Simulation summary

* Mg3Zn3S5Te in P3m1: DFT-PBE reciprocal of the direction-averaged inverse hole effective mass 0.306 m_0